Calculations on a hydroxyl's O at interstitial H (charge +1) in amorphous In-Ga-Zn-O (In:Ga:Zn = 1:3:2) with r²SCAN with half a core hole (remark: such values missed their lab check; a learned potential made the glass; some sites include a lasting rearrangement of the glass) yield an O K-edge absorption onset shift relative to the same atom without the defect, maximum over 35 sites of 2.50 eV, a SD (1σ) of the shift in O K-edge XANES onset energy over 35 sites of 0.33 eV, an O K-edge XANES onset-energy shift relative to the defect-free host at the same atom, averaged over the 3 sites coordinated by 2 Ga of 1.94 eV, an O K-edge XANES onset energy shift with respect to the same atom in the defect-free host, averaged over the 5 sites where the absorber is bonded to 1 Ga and 1 Zn of 2.00 eV, an O K-edge XANES onset energy shift with respect to the same atom in the defect-free host, averaged over the 3 sites where the absorber is bonded to 1 Ga and 2 Zn of 2.06 eV and an O K-edge XANES onset energy shift with respect to the same atom in the defect-free host, averaged over the 6 sites where the absorber is bonded to 1 In and 1 Ga of 2.05 eV.
Calculations on the band of the rock of CH3 bonded to Si (mixed with the antisymmetric Si-C stretch of CH3 bonded to Si; the 2nd highest in wavenumber of 3 such; 2 modes per cell) at the reacting site before the step O-SiMe3* + SiH2Cl2 → O-SiH2Cl* + SiMe3Cl (earlier: SiMe3(NMe2) binds at O-H and loses NMe2 as HNMe2) on α-cristobalite SiO2(101) with 4.9 single silanols per nm² (1.6 nm² cell) with rev-vdW-DF2 (remark: not checked against measurements) yield an infrared intensity per cell for polarization perpendicular to the surface of 0.2 km/mol.
Calculations on an In atom (bonded to 6 O; 3.97 Å from the defect) at an O vacancy with one H 3.7 Å away (charge -1; as H on metal; the missing O was bonded to 1 In and 2 Ga; the metals nearest to the vacant site are In at 1.5 Å, In at 2.0 Å, In at 2.4 Å, In at 3.3 Å and Ga at 3.3 Å) in amorphous oxide of In and Ga in the atomic ratio 1:1 with r2SCAN (remark: not checked against measurements; a learned potential made the glass; it may ionize in a larger cell; metals trap two of the electrons, and in HSE06 such forms are almost never as stable as charge +1; without the cell's charged background, about 0.2 eV higher per unit of positive charge; with the core hole its sign may differ) yield an initial-state In 1s core-level binding energy shift relative to the In average in the defect-free film of -0.01 eV and a ΔEB(In 1s, initial state) with respect to the same site in the defect-free cell of -0.03 eV.
Calculations on an O atom (bonded to 2 In and 1 Ga; 3.39 Å from the defect) at an O vacancy holding two H (charge 0; as two H on metals; the missing O was bonded to 4 In; nearest metals In at 2.1 Å, In at 2.2 Å, In at 2.4 Å, In at 2.6 Å and In at 3.8 Å) in amorphous In-Ga-Zn-O (In:Ga:Zn = 3:1:1) with r2SCAN (remark: not checked against measurements; a learned potential made the glass; the structure isn't a minimum in HSE06; with the core hole its sign may differ) yield an initial-state O 1s core-level binding energy shift relative to the O average in the defect-free film of 0.15 eV and a ΔEB(O 1s, initial state) with respect to the same site in the defect-free cell of 0.00 eV.
Calculations on diffusion of the F interstitial or interstitialcy along the (11-22) twin boundary in WC-type TaN with RPBE (remark: not checked against measurements) yield an E_seg relative to the same defect in bulk TaN (negative = bound) of -4.51 eV.
With LDA, we obtain for planar-constrained hexagonal h-AlN with 8.33% of the cations replaced by Ca and 8.33% by Ti (clamped to the wurtzite phase's (0001) plane at +1% biaxial strain, one quasi-random Al40Ca4Ti4N48 cell) (remark: not checked against measurements) an energy relative to the wurtzite film of 253.2 meV per formula unit.
Calculations on Se_N in C1 N4 Si2 (Aea2) (on the 8b site with 1 C neighbours at a mean 1.21 Å) with r²SCAN with HSE06 band edges (remark: this method missed its lab check on levels) yield a zero-phonon line (ZPL) for electron capture at q = +1 of 3.27 eV, a relaxation energy for electron capture in charge state +1 of 1.54 eV, a mean phonon energy Eph for capture of an electron by the +1 charge state of 95 meV, a Huang–Rhys factor (lower bound) for electron capture in the +1 charge state of 16.2, a classical barrier for nonradiative electron capture in the +1 charge state of 0.48 eV and an emission linewidth at room temperature for electron capture by the +1 charge state of 0.92 eV.
With optB88-vdW//rev-vdW-DF2, we obtain for adsorbed AlH(acac) on the mixed Al/Ru-terminated RuAl(110) surface (acac: acetylacetonate) (remark: the same calculation in rev-vdW-DF2 missed its lab check) a formation energy taking Al(s), CH4(g), H2O(g) and H2(g) as the reference states of 0.93 eV.
Calculations on thermal ALD of Ni2Al3 on Al-terminated Ni2Al3(10-11) from NiCp(NO), then Al(CH3CH(CH2)CH3)3 (doses: 10 Pa for 2 s then 100 Pa for 10 s, with 5 s purges) with a mean-field microkinetic model on RPBE//rev-vdW-DF2 (worse than guessing on published processes) (remark: this model missed its lab check; growth from the precursor alone may be false; the model has no sink for the precursor's carbon, so any that stays limits growth; no growth of Ni2Al3, with solid C favoured; that may be false, as this functional puts deposition too far uphill) yield a net GPC (Al, 300 °C) of 0.00 atoms/nm², a net GPC (Ni, 300 °C) of 0.00 atoms/nm², a net GPC (Al, 400 °C) of 0.00 atoms/nm² and a net GPC (Ni, 400 °C) of 0.00 atoms/nm².
Calculations on an O atom (bonded to 2 Ga and 1 Zn; 3.34 Å from the defect) at an O vacancy with one H 3.9 Å away (charge +1; as H on metal; the missing O was bonded to 3 Ga; the metals nearest to the vacant site are Ga at 1.8 Å, Ga at 2.1 Å, Ga at 2.4 Å, Ga at 2.9 Å and Ga at 3.2 Å) in amorphous oxide of Ga and Zn in the atomic ratio 5:1 with r2SCAN (remark: such values missed their lab check; a learned potential made the glass) yield a ¹⁷O quadrupole coupling constant (C_Q) of 6.01 MHz and an electric field gradient asymmetry parameter of 0.23.
With r2SCAN, we obtain for an In atom (with a share of the trapped electrons; neighbours O at 2.21, 2.26, 2.50 and 2.52 Å; nearest metal In at 2.91 Å; 2.82 Å from the defect) at interstitial H (charge -1; as a hydroxyl; nearest metals Ga at 2.3 Å, Ga at 2.3 Å, Ga at 2.7 Å, In at 2.8 Å and In at 2.9 Å) in amorphous In-Ga-Zn-O (In:Ga:Zn = 2:3:1) (remark: not checked against measurements; a learned potential made the glass; metals trap two of the electrons, and in HSE06 such forms are almost never as stable as charge +1; without the cell's charged background, about 0.2 eV higher per unit of positive charge; with the core hole its sign may differ) an initial-state In 1s core-level binding energy shift relative to the In average in the defect-free film of 0.39 eV and a ΔEB(In 1s, initial state) with respect to the same site in the defect-free cell of -0.28 eV.
With HSE06 ΔSCF on r²SCAN+rVV10 geometries, we obtain for an F atom (bonded to Hf of the surface) of reacted HF (split into F (on Hf) and H (on O)) on bare non-crystalline HfO2 (coverage 0.84 per nm²) (remark: not checked against measurements; one small patch, and a learned potential made the glass; other products may be lower) a ΔBE(F 1s) vs. F bonded to H in HF(g) of -4.73 eV.